Simulation summary

crystal, symmetry, system, method, remark, result, measured
TiAg, No. 51, -, hybrid DFT (HSE06), -, frequency of the lowest Γ-point optical mode (negative values denote imaginary frequencies) 87.06 cm^-1, -
ZnSe2C2O6F6, No. 148, -, HSE06+D3(BJ), -, mean atomic volume 14.3 Å³ per atom, -
ordered Cd0.2Hg0.6Zn0.2Te, No. 160, -, DFT (PBEsol), -, frequency of the lowest Γ-point optical mode (negative values denote imaginary frequencies) 17.37 cm^-1, -
MgTiF6, No. 12, -, DFT (PBEsol), -, average ε∞ 2.236; directionally averaged long-wavelength refractive index 1.496, -
YRhAuCu, No. 47, keeping the YRhAuAg lattice, DFT (r2SCAN), -, "near-Fermi-level density of states (DOS, window half-width ≈ 0.2 eV) 0.139 states/eV per atom; direction-averaged Drude plasma frequency 3.502 eV; directionally averaged resistivity–mean free path product 34.07 10⁻¹⁶ Ω m²", -
Nb5V2, No. 166, -, DFT (LDA), -, "near-Fermi-level density of states (DOS, window half-width ≈ 0.2 eV) 1.561 states/eV per atom", -
Ga2SnTe, No. 122, -, evGW0@r2SCAN, -, calculated minimum direct band gap 0.826 eV, -
MgTiAuZn, No. 216, -, hybrid DFT (HSE06), -, frequency of the lowest Γ-point optical mode (negative values denote imaginary frequencies) 101.0 cm^-1, -
ZnS, No. 160, under biaxial strain of +3% in the (0001) plane, DD-r2SCANH, -, calculated minimum direct band gap 3.554 eV, "unstrained ZnS (sphalerite, F-43m): band gap = 3.6 eV (at Γ)"
ordered Hg0.4Zn0.6Se0.2Te0.8, No. 160, -, Stillinger-Weber (force field), without LO-TO splitting, maximum zone-center phonon frequency (no LO-TO splitting) 275 cm^-1, -
Ru3P2, No. 164, -, hybrid DFT (HSE06), -, second-order elastic constant C33 340.6 GPa; second-order elastic constant C44 177.8 GPa; Poisson's ratio νH in the Hill approximation 0.313; aggregate compressional wave velocity VP 6.717 km/s; polycrystalline transverse sound velocity 3.507 km/s; θD from the mean sound velocity 491.1 K, -
SrNi2In3, No. 191, -, BLYP, -, "near-Fermi-level density of states (DOS, window half-width ≈ 0.2 eV) 0.757 states/eV per atom", -
CdCuOS, No. 129, "+1.5% biaxial strain in (100), no Poisson relaxation", DFT (PBEsol), without LO-TO splitting, maximum zone-center phonon frequency (no LO-TO splitting) 571 cm^-1, -
Zn4InGaO7, No. 194, under biaxial strain of -3.6% in the (11-20) plane, r2SCAN+D3(BJ), -, calculated electronic band gap 1.56 eV, "Zn4InGaO7 (amorphous): optical gap = 2.85 eV (298 K, nominal target composition, film Zn content differs, Tauc plot)"
BaMgAsBr, P4/nmm, -2% biaxial strain in the (110) plane, hybrid DFT (HSE06), -, calculated minimum direct band gap 1.919 eV; energy difference ΔE with respect to the unstrained lattice 5.393 meV per atom; average in-plane stress (tensile positive) -1.519 GPa, -
MoRhPt2Al4, No. 99, -, hybrid DFT (HSE06), -, mean atomic volume 14.1 Å³ per atom, -